rev-vdW-DF2//r2SCAN+rVV10 run on (benzene)(1,3-cyclohexadiene)ruthenium adsorbed on hydroxylated α-Al2O3(0001), with 15.3 bridging OH per nm², coverage 0.73 × 10¹⁴ cm⁻², molecular state (remark: not checked against measurements) finished: adsorbate binding energy Eb (more negative = stronger binding) = -0.71 eV
HSE06-D3//r2SCAN+rVV10 run on 4-methylamino-3-penten-2-one adsorbed on α-cristobalite SiO2(101) with 4.9 single silanols per nm², coverage 0.61 per nm², intact (remark: the same calculation in r2SCAN+rVV10 missed its lab check) finished: adsorbate binding energy Eb (more negative = stronger binding) = -1.26 eV
RPA+rSE@PBEsol//r2SCAN+rVV10 run on ZrCl4/Ge(100) adsorption system, bare p(2×2) substrate with buckled dimers, coverage 0.78 × 10¹⁴ cm⁻², molecular state (remark: not checked against measurements) finished: adsorbate binding energy Eb (more negative = stronger binding) = -1.37 eV
r2SCAN+rVV10//rev-vdW-DF2 run on SiCl4 adsorbed on Si-terminated C54-TiSi2(111) (remark: the same calculation in rev-vdW-DF2 missed its lab check) finished: adsorption energy ΔE_ads (exothermic negative) = -0.39 eV, formation energy (gas-phase references: HCl, SiH4, H2) = -3.71 eV
r2SCAN+rVV10//rev-vdW-DF2 run on cyclo[CH(CH2CH3)CH2CH2CH2CH2] adsorbed on Ir(211) (remark: the same calculation in rev-vdW-DF2 missed its lab check) finished: adsorption energy ΔE_ads (exothermic negative) = -1.25 eV, formation energy referenced to gas-phase CH4 and H2 = 4.02 eV
rev-vdW-DF2//r2SCAN+rVV10 run on HfCp(NMe2)3 adsorbed on fluorinated monoclinic HfO2(001), with 7.6 bridging F per nm², coverage 0.95 × 10¹⁴ cm⁻², molecular state (remark: not checked against measurements; one of several forms of this termination; the surface is metastable, as it has a lower form) finished: adsorbate binding energy Eb (more negative = stronger binding) = -1.64 eV
rev-vdW-DF2//r2SCAN+rVV10 run on SiMe2Cl2 adsorbed on hydroxylated anatase TiO2(001), with 4.7 terminal OH per nm², coverage 0.78 × 10¹⁴ cm⁻², molecular state (remark: not checked against measurements; the real surface's reconstruction is left out) finished: adsorbate binding energy Eb (more negative = stronger binding) = -0.56 eV
r2SCAN+rVV10//rev-vdW-DF2 run on MoO2Cl2 on Si-terminated Mo3Si(110) (remark: the same calculation in rev-vdW-DF2 missed its lab check) finished: adsorption energy ΔE_ads (exothermic negative) = -3.19 eV, E_form using solid Mo and HCl, H2O and H2 gases as references = -3.51 eV
r2SCAN+rVV10 run on ZrCp(NMe2)3 adsorbed on TiN(111), with a full layer of O in the places of the next N, coverage 0.68 per nm², intact (remark: not checked against measurements; an idealized termination; a bond of the surface opens) finished: adsorbate binding energy Eb (more negative = stronger binding) = -2.11 eV
rev-vdW-DF2//r2SCAN+rVV10 run on β-Si3N4(0001) surface bearing 6.0 NH2 and 6.0 NH per nm², with adsorbed C2H2, coverage 0.67 × 10¹⁴ cm⁻², molecular state (remark: not checked against measurements) finished: adsorbate binding energy Eb (more negative = stronger binding) = -0.24 eV
rev-vdW-DF2 run on Mo((CH3)3CN)2(N(CH3)2)2 adsorbed on Mo(110) precovered with 9.1 O per nm², A = 1.75 nm² (remark: this method missed its lab check on clean surfaces; the layer rearranges into a higher form than its reference, and a lower one may exist) finished: adsorption energy ΔE_ads (exothermic negative) = -2.99 eV, weakening of adsorption relative to the clean surface (positive if weaker) = 1.69 eV
RPA@PBEsol//r2SCAN+rVV10 run on AlMe3 adsorbed on hydroxylated β-Ga2O3(010), with 5.8 terminal OH and 5.8 bridging OH per nm², coverage 0.73 × 10¹⁴ cm⁻², molecular state (remark: not checked against measurements; counts from the monomer, though the vapour can be largely dimers; at best metastable, as a reacted form is lower in r2SCAN+rVV10) finished: adsorbate binding energy Eb (more negative = stronger binding) = -1.26 eV
r2SCAN+rVV10//rev-vdW-DF2 run on CH3CH(CH3)NCH2 adsorbed on the (010) surface of NiSi with mixed Ni/Si termination (lattice parameters b < a < c) (remark: the same calculation in rev-vdW-DF2 missed its lab check) finished: adsorption energy ΔE_ads (exothermic negative) = -2.91 eV, formation energy (gas-phase references: CH4, NH3, H2) = 1.80 eV
optB88-vdW//rev-vdW-DF2 run on CoH(PF3)4 adsorbed on the PF3-precovered (1.9 nm⁻²), Al/Co-terminated CoAl(110) surface, A = 1.6 nm² (remark: the same calculation in rev-vdW-DF2 missed its lab check on clean surfaces) finished: adsorption energy ΔE_ads (exothermic negative) = -0.95 eV, weakening of adsorption relative to the clean surface (positive if weaker) = -0.22 eV
rev-vdW-DF2 run on HCl adsorption on Ru/Si-terminated CsCl-type RuSi(110) (remark: this method missed its lab check) finished: adsorption energy ΔE_ads (exothermic negative) = -0.25 eV
RPBE//rev-vdW-DF2 run on SiH3OC(CH3)(CHC(CH3)(O)) on the Si-terminated NiSi2(111) surface (remark: the same calculation in rev-vdW-DF2 missed its lab check; a lower, chelated state may have been missed) finished: adsorption energy ΔE_ads (exothermic negative) = -0.32 eV, E_form using CH4, H2O, SiH4 and H2 gases as references = 5.89 eV
HSE06-D3//r2SCAN+rVV10 run on SiH(NMe2)3 adsorbed on hydroxylated monoclinic ZrO2(-111), with 4.5 bridging OH per nm², coverage 0.75 per nm², intact (remark: not checked against measurements; a bond of the surface opens) finished: adsorbate binding energy Eb (more negative = stronger binding) = -1.55 eV
HSE06-D3//r2SCAN+rVV10 run on SiH3(NMe2) adsorbed on diamond(100)-(2×1), with one H on each dimer atom, coverage 0.99 per nm², intact (remark: not checked against measurements) finished: adsorbate binding energy Eb (more negative = stronger binding) = -0.43 eV
r2SCAN+rVV10 run on MeOH adsorbed on bare hexagonal La2O3(0001), coverage 0.83 per nm², intact (remark: at best metastable, as a reacted form is lower in r2SCAN+rVV10) finished: adsorbate binding energy Eb (more negative = stronger binding) = -0.80 eV
ωB97M-V//r2SCAN+rVV10 run on SiH2I2 adsorbed on Si(100)-(2×1), with one OH and one H on each dimer, and every OH on the same side of the row, coverage 0.85 per nm², intact (remark: not checked against measurements) finished: adsorbate binding energy Eb (more negative = stronger binding) = -0.59 eV
r2SCAN+rVV10//rev-vdW-DF2 run on AlFI2* on γ-TiAl(110) with Al termination (remark: the same calculation in rev-vdW-DF2 missed its lab check; some starts fell apart, so it may be short-lived; the slab's lower magnetic state isn't used) finished: adsorption energy ΔE_ads (exothermic negative) = -2.56 eV, E_form using solid Al and HF, HI and H2 gases as references = -5.71 eV
r2SCAN+rVV10 run on CO adsorbed on θ-TaN(0001), with a full layer of NH in the places of the next N, coverage 1.12 per nm², intact (remark: not checked against measurements; an idealized termination; a bond of the surface opens) finished: adsorbate binding energy Eb (more negative = stronger binding) = -0.97 eV
RPBE//rev-vdW-DF2 run on CH2CHOH_ads on tungsten (110) (remark: the same calculation in rev-vdW-DF2 missed its lab check) finished: adsorption energy ΔE_ads (exothermic negative) = -0.96 eV, formation energy (gas-phase references: CH4, H2O, H2) = 2.20 eV
optB88-vdW//rev-vdW-DF2 run on O3 adsorbed on Ru(0001) already carrying 9.8 O adatoms per square nanometre, A = 1.02 nm² (remark: the same calculation in rev-vdW-DF2 missed its lab check on clean surfaces; an adsorbed state may be short-lived; it may split as it lands) finished: adsorption energy ΔE_ads (exothermic negative) = -2.68 eV